Within r2SCAN on HSE06 geometries, O-site N next to O-site N (NO–NO) in alpha-quartz silica (P3221) (charge -1, spin 1/2, about C1 symmetry, nucleus: O with 2 Si at 1.60 to 1.64 Å, 5.05 Å from the atom with the most spin) (remark: HSE06, which gave the structure, may spread the hole too far) is found to have a quadrupole coupling eQVzz/h of ¹⁷O of -5.07 MHz and a net spin on the atom (in its Voronoi cell) of 0.007 electrons.